| Formula | Space group | Functional | Shear modulus [GPa] | Young's modulus [GPa] |
|---|---|---|---|---|
| trigonal ZrAl<sub>4</sub>C<sub>4</sub> | P-3m1, #164 | r2SCAN meta-GGA | 130 | 317 |
| rhombohedral platinum sesquisulfide | R-3m, #166 | r²SCAN+D4 | 37 | 90 |
| orthorhombic Sc<sub>7</sub>Ni<sub>2</sub>Te<sub>2</sub> | Imm2, #44 | r²SCAN+rVV10 | 40 | 104 |
| Fe3Co | P4/mmm | r2SCAN meta-GGA | 108 | 273 |
| orthorhombic Sc<sub>4</sub>As<sub>3</sub>S | Cmmm, #65 | r2SCAN meta-GGA | 66 | 160 |
| orthorhombic V<sub>2</sub>B<sub>3</sub> | Cmcm, #63 | r2SCAN meta-GGA | 254 | 591 |
| zircon-type thulium vanadate | - | DFT (PBEsol) | 56 | 149 |
| trigonal Cu<sub>2</sub>FeF<sub>9</sub> | P-3m1, #164 | r²SCAN+U | 57 | 146 |
| tetragonal V<sub>4</sub>Ga<sub>2</sub>N | I4<sub>1</sub>/amd, #141 | r2SCAN meta-GGA | 90 | 226 |
| orthorhombic Na<sub>5</sub>GaGe<sub>2</sub> | Ibam, #72 | r2SCAN meta-GGA | 10 | 26 |
| hexagonal CrIr<sub>3</sub> | P-6m2, #187 | r2SCAN meta-GGA | 159 | 402 |
| Ta8Os | I4/mmm | r²SCAN+rVV10 | 76 | 204 |